First-principles data

PET-OMat-S (machine-learned potential) run on In4GaP2Sb3 (R3m), +2.4% [0001] uniaxial strain finished: energy relative to the unstrained cell = 4.049 meV/atom, uniaxial stress, positive in tension = 1.763 GPa
PET-OMat-S (machine-learned potential) run on InGa4Sb5 (R3m), -2% biaxial strain in the (0001) plane finished: energy relative to the unstrained cell = 7.558 meV/atom, mean in-plane stress, positive in tension = -2.008 GPa
GGA-PBE run on double perovskite Ba2YNbO6, under biaxial strain of +0.75% in the (110) plane finished: energy relative to the unstrained cell = 1.180 meV/atom, mean in-plane stress, positive in tension = 1.840 GPa
CHGNet 0.3.0 (machine-learned potential) run on VOF (P21/c), -0.5% [001] uniaxial strain finished: energy relative to the unstrained cell = 0.116 meV/atom, uniaxial stress, positive in tension = -0.686 GPa
r²SCAN+D3(BJ) run on w-InN, strained +0.75% in shear between [11-20] and [0001] finished: energy relative to the unstrained cell = 0.138 meV/atom, shear stress = 0.379 GPa
MACE-MPA-0 (machine-learned potential) run on Zn2InAl3O8 (Cm), under biaxial strain of -3% in the (100) plane finished: energy relative to the unstrained cell = 21.76 meV/atom, mean in-plane stress, positive in tension = -11.41 GPa
CHGNet 0.3.0 (machine-learned potential) run on WTi3CN3 (P3m1), +0.5% uniaxial strain along [11-20] finished: energy relative to the unstrained cell = 0.173 meV/atom, uniaxial stress, positive in tension = 1.159 GPa
rev-vdW-DF2 run on GeSb2S4, sheet, +0.5% biaxial strain in its plane finished: energy relative to the unstrained cell = 0.292 meV/atom, mean in-plane stress, positive in tension = 0.618 N/m
rigid-ion Morse (force field) run on CaCoSi2O6 pyroxene, +2% [010] uniaxial strain finished: energy relative to the unstrained cell = 1.768 meV/atom, uniaxial stress, positive in tension = 2.489 GPa
PET-OMat-S+D3(BJ) (machine-learned potential) run on CsAuBr2Cl (Cm), under biaxial strain of -2% in the (100) plane finished: energy relative to the unstrained cell = 2.765 meV/atom, mean in-plane stress, positive in tension = -0.685 GPa
SevenNet-0 (machine-learned potential) run on SnSi5Ge6 (Pmm2), -0.75% uniaxial strain along [010] finished: energy relative to the unstrained cell = 0.277 meV/atom, uniaxial stress, positive in tension = -0.521 GPa
GGA-PBEsol run on WMoO6 (P4/n), under biaxial strain of -1.2% in the (001) plane finished: energy relative to the unstrained cell = 2.053 meV/atom, mean in-plane stress, positive in tension = -1.929 GPa
MACE-MPA-0 (machine-learned potential) run on Al4NPAs2 (Cm), under biaxial strain of +3% in the (001) plane finished: energy relative to the unstrained cell = 11.00 meV/atom, mean in-plane stress, positive in tension = 3.079 GPa
LDA run on W4SeS7 (R3m), under biaxial strain of +1% in the (0001) plane finished: energy relative to the unstrained cell = 3.139 meV/atom, mean in-plane stress, positive in tension = 2.917 GPa
GGA-PBEsol run on Cd5ZnS6 (P3m1), -0.5% biaxial strain in the (0001) plane finished: energy relative to the unstrained cell = 0.365 meV/atom, mean in-plane stress, positive in tension = -0.493 GPa
Tersoff (force field) run on wurtzite GaAs, under biaxial strain of +2.4% in the (0001) plane finished: energy relative to the unstrained cell = 10.61 meV/atom, mean in-plane stress, positive in tension = 3.055 GPa
LDA run on rock-salt YN (Fm-3m), +1.6% equibiaxial strain in (001), other strain components zero finished: energy relative to the unstrained cell = 9.560 meV/atom, mean in-plane stress, positive in tension = 6.581 GPa
SevenNet-l3i5 (machine-learned potential) run on Sn2GeSi5 (Pm), +4.5% equibiaxial strain in (100), other strain components zero finished: energy relative to the unstrained cell = 45.81 meV/atom, mean in-plane stress, positive in tension = 6.169 GPa
GGA-PBEsol run on TiSnS4, 2D slab, in-plane εxx = εyy = +1.2% finished: energy relative to the unstrained cell = 2.108 meV/atom, mean in-plane stress, positive in tension = 0.998 N/m
GFN1-xTB (tight binding) run on GeSi5N8 (I-4), -1% [110] uniaxial strain finished: energy relative to the unstrained cell = 0.923 meV/atom, uniaxial stress, positive in tension = -2.760 GPa
CHGNet 0.3.0+D3(BJ) (machine-learned potential) run on anatase TiO2 (I41/amd), +1.5% biaxial strain in the (001) plane finished: energy relative to the unstrained cell = 4.077 meV/atom, mean in-plane stress, positive in tension = 3.704 GPa
GGA-PBE run on WMoTe4, 2D slab, uniaxial strain of +3% parallel to the shortest primitive vector (remark: doubtful) finished: energy relative to the unstrained cell = 7.345 meV/atom
r²SCAN run on VHf2NbC4 (Pmmm), under biaxial strain of -2% in the (001) plane (remark: doubtful) finished: energy relative to the unstrained cell = 17.86 meV/atom
rVV10 run on Mo4Se3Te5 (Pm), +3% uniaxial strain along [010] finished: energy relative to the unstrained cell = 5.555 meV/atom, uniaxial stress, positive in tension = 2.242 GPa